With r²SCAN-D4//ωB97X-D3(BJ), we obtain for the gas-phase dissociative ionization e⁻ + Al(CH2Ph)Cl2 → Al(CH2Ph)Cl⁺ (rearranged) + Cl + 2 e⁻ (remark: not checked against measurements) a thermochemical threshold at 0 K of 11.43 eV.

With PBEsol, we obtain for a single W adatom on the Mo(110) surface alloy with 25 at.% Si in the outermost layer (remark: the same calculation in r2SCAN+rVV10 missed its lab check on metal adatoms; the added element's arrangement is assumed) an adsorption energy referenced to the isolated gas-phase atom (negative if bound) of -6.942 eV.

Calculations on Ti at the Σ7 twist grain boundary on the (111) plane of fcc Cu (substituting on the most compressed Cu site, one solute atom per 1.16 nm²) with r2SCAN (remark: this method missed its lab check) yield a dopant or impurity segregation energy, bulk Cu substitutional site as zero (negative if trapped) of -0.08 eV.

Calculations on CNH2 adsorbed on Al/Ir-terminated IrAl(110) with rev-vdW-DF2 yield a d_min(C–Ir), adsorbate C to surface Ir of 2.00 Å, a length of the C–N bond in the adsorbed state of 1.32 Å and a length of the N–H bond in the adsorbed state of 1.02 Å.

Calculations on a surface Ti atom (bonded to 8 Si, and to Cl of the adsorbate; 0.1 Å above the adsorbate-free surface's top heavy atom) beside reacted Si2Cl6 (split into Cl2Si2 (on Si and Ti), 3 × Cl (on Ti) and Cl (on Si and Ti)) on clean C54 TiSi2(001) surface (coverage 0.64 per nm²) with r²SCAN on r²SCAN+rVV10 geometries (remark: the thin slab distorts; the surface is metastable, as it has a lower form; other products may be lower) yield a ground-state partial charge on Ti from Bader analysis of 1.38 e and a Bader charge on core-ionised Ti, counting the hole's positive charge of 0.98 e.

Calculations on the reaction O-H* + HfCp2Cl2 → O-Hf(C5H5)Cl2* + CpH (HfCp2Cl2 = dichlorobis(cyclopentadienyl)hafnium) on OH-terminated amorphous Ta2O5 (4.7 OH nm⁻²) (1.27 nm² cell, gas at 10 Pa) with transition-state theory on HSE06-D3(BJ)//r²SCAN+rVV10 (remark: r2SCAN+rVV10 missed its lab check on sticking probabilities; one patch of a glass that a learned potential made; the slab has a lower form; with estimated vibrations) yield a log10(k/s⁻¹) from the adsorbed state at 250 °C of 0.3.

With r²SCAN+rVV10//rev-vdW-DF2, we obtain for Rh(acac)3 adsorbed on Rh(111) precovered with 0.6 acac per nm² (1.57 nm² cell, acac: acetylacetonate) (remark: the same calculation in rev-vdW-DF2 missed its lab check on clean surfaces; the slab's lower magnetic state isn't used) a ΔE_ads (negative for stable adsorption) of -3.33 eV and an E_ads − E_ads(clean surface), positive if weaker of -0.06 eV.

Calculations on polar orthorhombic (Pca21) Hf0.5Zr0.5O2 with Mg on 6.25% of the cation sites and compensating vacancies on 3.12% of the O sites (stress-free, one quasi-random Hf15Zr15Mg2O62 cell, uniform polarization reversal with the polar and spacer layers swapping roles) with LDA (remark: the same calculation in r2SCAN+rVV10 missed its lab check; real films switch at far lower fields) yield an intrinsic coercive field from max. dE/dP along the path, forward switching of 9.6 MV/cm and an intrinsic switching field from the maximum slope of the energy path, backward of 4.2 MV/cm.

With HSE06 ΔSCF on r²SCAN+rVV10 geometries, we obtain for a Si atom (in C3H9Si; bonded to 3 C, and to O of the surface) of the adsorbed product of the step O-H* + SiMe3(NMe2) → O-SiMe3* + HNMe2 on hydroxylated (010) surface of β-Ga2O3 with OH densities of 5.8 nm⁻² (terminal) and 5.8 nm⁻² (bridging) (coverage 0.73 per nm²) (remark: not checked against measurements; the product may have lower forms) a chemical shift of the silicon 2p3/2 binding energy relative to Si with one N and 3 C neighbours in N,N-dimethyltrimethylsilylamine vapour of -0.40 eV.

With HSE06, we obtain for the Te–vacancy pair in diamond cubic Si [Fd-3m] (charge +1, spin 1/2, about Cs symmetry, nucleus: Si with 4 Si at 2.36 Å, 3.81 Å from the atom with the most spin) (remark: the isotropic part lacks core polarization) a smallest-magnitude principal value of the ²⁹Si hyperfine tensor of -19.5 MHz, a ²⁹Si hyperfine parameter A2 (principal values ordered by magnitude) of -20.3 MHz and a ²⁹Si HF tensor principal value Aii (largest in magnitude) of -34.2 MHz.

Calculations on the gas-phase reaction AlMe2(NHiPr) → AlHMe2 + HN=CMe2 with ωB97M-V//PBE0-D3(BJ) (remark: not checked against measurements) yield an enthalpy change of the reaction at 298 K of 174.5 kJ mol⁻¹, a ΔGr at 298 K and 1 bar of 123 kJ mol⁻¹, a ΔGr at 500 K and 1 bar of 86 kJ mol⁻¹ and a ΔGr at 700 K and 1 bar of 50 kJ mol⁻¹.

Calculations on a free-standing Hf0.5Zr0.5O2 slab (parent phase: polar orthorhombic Pca21, orientation: (100), cation layers: 12) (polar axis c, Hf and Zr in alternate planes, bare) with r²SCAN+rVV10 (remark: not checked against measurements) yield an average bond length d_avg of O coordinated to 2 metal atoms at the surface with negative polarization charge of 2.02 Å, a mean Bader charge qB of oxygen with 2 cation neighbours at the negatively polarised face of -1.27 e, an average bond length d_avg of O coordinated to 3 metal atoms at the surface with negative polarization charge of 2.08 Å, a mean Bader charge qB of oxygen with 3 cation neighbours at the negatively polarised face of -1.31 e, an average bond length d_avg of O coordinated to 4 metal atoms at the surface with negative polarization charge of 2.23 Å and a mean Bader charge qB of oxygen with 4 cation neighbours at the negatively polarised face of -1.35 e.

With HSE06, we obtain for Al-doped t-Hf0.5Zr0.5O2 (P42/nmc) with 6.25% cation substitution, 1.56% charge-compensating and 3.12% uncompensated O vacancies per O site (stress-free, one quasi-random Hf15Zr15Al2O61 cell) (remark: the same calculation in r2SCAN+rVV10 missed its lab check; the cell is held, and may deform if free; functionals disagree widely) a direction-averaged clamped-strain static permittivity of 68.0, an ε_min^S (static, smallest principal value) of 19.5, a second-largest principal static permittivity at constant strain of 74.7 and a largest principal static relative permittivity ε^S of 109.8.

Calculations on the gas-phase reaction MnCp2 + HF → MnCpF + CpH with r²SCAN-D4//PBE0-D3(BJ) (remark: not checked against measurements; a ground state's spin is unsure) yield an enthalpy change of the reaction at 298 K of -22.5 kJ mol⁻¹.

With LAK, we obtain for O interstitial in a TiN(001)-electroded amorphous Ta2O5 stack with 5.2 extra O atoms per nm² of area (1.8 Å from the electrode's outer plane at interface 2, 8.6×10¹³ per cm²) (remark: one site in one model; includes another atom's leaving its site; only its sign was checked against measurements) an electron Schottky barrier shift (positive if the effective work function rises) of -0.17 eV.

Calculations on a free-standing ZrO2 slab (parent phase: polar orthorhombic Pca21, orientation: (001), cation layers: 2) (polar axis c, bare, faces named by its polarization as cut) with HSE06 on r²SCAN+rVV10 geometries (remark: not checked against measurements; the film left that phase as it relaxed, and what it became depends on the search; the k-mesh can miss a band edge) yield an IE (positive polar face) of 8.19 eV, an ionisation energy at the polarisation's negative face of 8.19 eV, an EA of the positively polarized surface of 2.69 eV, an electron affinity χ of the negatively poled surface of 2.69 eV and a calculated band gap (counting any surface states) of 5.51 eV.